First-principles data

- Cr_Mo in free-standing monolayer 2H-MoS2: rev-vdW-DF2 favoured charge state q for E_F in the middle of the gap 0.00 e